Computed values

* amorphous InGaZnO4 with a low mass density of 5.53 g cm⁻³, O atom (neighbours Ga at 1.85 Å (which has 4 O), Zn at 1.96 Å (4 O), In at 2.18 Å (5 O), Ga at 2.34 Å (4 O); 2.41 Å from the defect) at an O vacancy holding one H (charge +1; as H on metal; the missing O was bonded to 1 In, 1 Ga and 2 Zn; nearest metals Ga at 1.9 Å, Zn at 2.0 Å, In at 2.3 Å, Zn at 2.6 Å and Ga at 3.5 Å): HSE06 ΔSCF on r²SCAN geometries (remark: not checked against measurements; a learned potential made the glass; without the cell's charged background, about 0.2 eV higher per unit of positive charge) O 1s binding energy relative to the average for oxygen in the defect-free film 0.10 eV